DFT results

[r2SCAN] CoPd3Zn4 in Im-3m, no spin: mass density = 9.98 g/cm3, cohesive energy of the solid = 3.24 eV per atom, electronic density of states at the Fermi level N(EF) = 0.262 per eV per atom
[r2SCAN] monoclinic lutetium oxyfluoride: B0 = 143 GPa
[r2SCAN+U+rVV10] Co3O2(TeO3) in P-1: maximum local moment m_max = 2.61 μ_B, energy of the lowest non-ferromagnetic order relative to the ferromagnetic state = -39 meV per magnetic atom
[r2SCAN] LiNbMoB6 in P-6m2: shear modulus G = 227 GPa, Young's modulus E = 524 GPa
[r2SCAN] NbO-type tungsten mononitride: magnetization M = 0.00 Bohr magnetons per atom
[r2SCAN+DMFT at 600 K] Cu2SnO4 in I41/amd, double counting: following, bands: r2scan, kelvin: 600: magnetic-ion share of the DMFT DOS at the gap edge where that share is smaller (0 if gapless or if a wide band sets the gap) = 0.00 %
[r2SCAN+rVV10] Hg3Bi2P4 in P-1: ΔHf = 0.03 eV per atom
[r2SCAN+rVV10] Ni3InP5 in P212121: magnetization M = 0.00 Bohr magnetons per atom